First-principles data

GLLB-SC gives TlLi2BiCl6 in R-3 (at 0.5 GPa) a CBM effective mass of 0.93 mₑ.
DFT-HSE06 predicts that Ag2AlFeCl6I2 in P1 (spins alternating (010) planes) has a net magnetic moment μ of 0.00 μB/atom.
DFT-r2SCAN gives Ca2LaPt2PdGe3 in Amm2 a bulk modulus K of 92 GPa.
SOGGA predicts that stannite copper cadmium tin sulphide (uniaxially strained by +1% along [110], zero transverse strain) has an elastic strain energy of 0.669 meV atom⁻¹ and a uniaxial stress (+ tensile, − compressive) of 1.207 GPa.
DFT-PBEsol predicts that Ti10TaNb in C2/m has a volume of 16.8 Å³/atom.
DFT-r2SCAN gives Nb7Si in I4/mmm a volume of 17.4 Å³/atom.
SevenNet-0 (machine-learned potential) gives Ca3SnO5 in I4/mcm a lowest q = 0 optical phonon frequency ν_opt (minus sign if imaginary) of -166.3 1/cm.
rev-vdW-DF2 predicts that ScPo in P63/mmc (remark: without LO-TO splitting) has a highest-frequency Γ mode without LO–TO splitting of 180 1/cm.